With sX-LDA, we obtain for a freestanding sheet of Pb2Bi2S5 (bilayer, parallel stacking, S above subsurface S) (remark: doubtful: the run may have ended in a false, metastable or unconverged electronic or spin state) a VBM depth below vacuum of 6.55 eV.